## C$_{20}$H$_{16}$ in P-1
DFT-LDA results
remark: doubtful
CBM effective mass: 4.99 m0

## RbAg3S2 in C2/m
EV93 results
CBM effective mass: 0.29 m0

## C13H12Cl2N2OZn in P-1
HSE06+D3 results
remark: doubtful
CBM effective mass: 5.75 m0

## rock-salt aluminium nitride, -1.5% uniaxial strain parallel to [001]
rVV10 results
CBM effective mass: 0.39 m0

## Al$_7$P$_6$Sb in Cm, +0.75% uniaxial strain parallel to [010]
r2SCAN meta-GGA results
CBM effective mass: 0.33 m0

## Ga$_6$PAs$_5$ in C2, +1% uniaxial strain parallel to [100]
DFT-LDA results
CBM effective mass: 0.02 m0

## moissanite-6H (carborundum)
DFT (PBEsol) results
CBM effective mass: 0.49 m0
observed: electron mass = 0.69 m_e (6H)

## BaAgPSe4 in I-4
BLYP results
remark: doubtful
CBM effective mass: 0.42 m0

## magnesium tetraboride (MgB$_4$) in Pnma, (100)-plane biaxial strain: +2.4%, cell clamped out of plane
r2SCAN meta-GGA results
CBM effective mass: 0.44 m0

## C$_{11}$H$_{20}$N$_2$Se$_3$ in P1
optPBE-vdW results
remark: doubtful
CBM effective mass: 3.74 m0

## C$_4$H$_4$N$_8$ in P2$_1$/c
HISS results
CBM effective mass: 1.54 m0

## MgHfTiO$_5$ in Cmc2$_1$, (001)-plane biaxial strain: +2.4%, cell clamped out of plane
r2SCAN meta-GGA results
remark: doubtful
CBM effective mass: 3.15 m0

## CsNa$_2$TaSe$_4$ in I-42m
DFT (PBEsol) results
CBM effective mass: 0.91 m0

## manganous sulfide (MnS) in I-4m2
HSE03 results
CBM effective mass: 0.96 m0

## Sb2Se2Te in R3m
rev-vdW-DF2 results
CBM effective mass: 0.15 m0

## CsKPH$_5$ in Cm
rev-vdW-DF2 results
remark: doubtful
CBM effective mass: 0.86 m0

## h-boron nitride, -2.4% uniaxial strain parallel to [1-100]
r2SCAN+rVV10 results
CBM effective mass: 0.54 m0

## ordered In$_{0.2}$Al$_{0.4}$Ga$_{0.4}$Sb in P1
r2SCAN meta-GGA results
CBM effective mass: 0.06 m0

## ordered PbSn$_3$Se$_{3.5}$S$_{0.5}$ in Cm, (010)-plane biaxial strain: +2%, cell clamped out of plane
rev-vdW-DF2 results
CBM effective mass: 0.23 m0

## Cs3RhF6 in Fm-3m
DFT (PBEsol) results
remark: doubtful
CBM effective mass: 1.50 m0

## ordered Rb$_{0.5}$K$_{0.5}$P$_3$ in I422
MGGAC results
CBM effective mass: 0.71 m0

## Ba2SrCdTe4 in P2/m
r2SCAN meta-GGA results
CBM effective mass: 0.18 m0

## CFN in P4/nmm
r2SCAN+rVV10 results
CBM effective mass: 0.69 m0

## dibismuth tetroxide (BiO$_2$) in C2/c
r2SCAN meta-GGA results
CBM effective mass: 0.69 m0

## TiSi$_2$O$_6$ in C2, uniaxial ε_[010] = +3.6%, ε$_⊥$ = 0
DFT (PBEsol) results
remark: doubtful
CBM effective mass: 3.31 m0

## AgAlSiTe4 in I-4, +2.4% uniaxial strain along [001], other dimensions held
SCAN+rVV10 results
CBM effective mass: 0.48 m0

## beta-stannous selenide in Cmcm, (001) biaxial strain, ε = -1.5%
AK13 results
CBM effective mass: 0.21 m0

## C12H8AgN5O3 in C2, external pressure of 2 GPa
HSE06+D3(BJ) results
CBM effective mass: 2.05 m0

## lanthanum lutetium oxide (LaLuO$_3$) in P3m1, +0.75% uniaxial strain parallel to [11-20]
AM05 results
remark: doubtful
CBM effective mass: 1.10 m0

## Mo$_3$Se$_2$S$_2$Te$_2$ in Cm, 4.5 GPa
r2SCAN+rVV10 results
remark: doubtful
CBM effective mass: 0.57 m0

## ordered Cs$_{0.5}$Na$_{0.5}$MgSb$_{0.75}$As$_{0.25}$ in I4mm
SCAN results
CBM effective mass: 0.18 m0

## MgTe in R-3m
r2SCAN+D3(BJ) results
CBM effective mass: 0.38 m0